Calculated properties

compound & system & method & static permittivity, as AMSET was given it & polar phonon's effective energy [meV] \\
\hline
zinc-blende ZnS & temperature: 600, bands: hse06, carriers: electrons, doping: 19 & phonons at Γ and the response to a field (r2SCAN+rVV10) & 8.4 & 43 \\